First-principles data

## hexagonal Hf3CdC2 (P6_3/mmc), ε_biax = +1.6% in the (11-20) plane
PBEsol results
V/N: 15.9 Å³ per atom

## cubic Pt7Pb (Fm-3m), +2% biaxial strain in (110), no Poisson relaxation
r²SCAN results
direction-averaged in-plane stress σip (positive for tension): 8.576 GPa

## orthorhombic CaAu5Pb2 (Immm)
PBEsol results
calculated Eg: 0.00 eV

## cubic TaTiW2 (Pm-3m)
r²SCAN results
electronic density of states near the Fermi level (within about 0.4 eV): 1.145 states/eV per atom
total-energy difference E − E(ordered Fm-3m): 10.64 meV per atom

## Ba2MnAl2O6 (R-3m)
r²SCAN+rVV10 results
calculated Eg: 0.58 eV

## orthorhombic Ca2PtZn2 (Immm)
r²SCAN results
calculated Eg: 0.00 eV

## hexagonal Y3PdIn5 (P-62m), under uniaxial strain of -1.5% in the [1-100] direction
r²SCAN+SOC results
V/N: 23.8 Å³ per atom

## orthorhombic HoSCl (Pmmn), under uniaxial strain of +0.75% in the [001] direction
rev-vdW-DF2 results
lattice parameter a: 4.010 Å
unit-cell edge length b: 5.325 Å
cell length c: 7.396 Å
mass per unit volume: 4.888 g/cm³
average nearest-neighbour interatomic distance: 2.671 Å
shortest bond length from Ho to its first coordination sphere: 2.654 Å

## ScInPbCl6 (P312), +1.5% uniaxial strain along [0001], other dimensions held
HSE06 results
calculated Eg^dir: 4.503 eV

## trigonal PdAuBi2 (P-3m1), pressurized to 2 GPa
WC results
elastic-constant Debye temperature TD: 160.9 K

## monoclinic Sr2Bi2O2Se3 (C2/m), +3% biaxial strain in (001), no Poisson relaxation
HSE06 results
calculated Eg: 1.72 eV

## B20 CrGe (P2_13), moments aligned in the same direction
PBEsol results
total magnetic moment per atom: 0.35 μB per atom